Computed values

1. trigonal ordered MoS1.5Te0.5 [P3m1, #156]: vdW-DF-cx (remark: doubtful: it includes the strain energy of another functional's geometry) E_form -0.85 eV/atom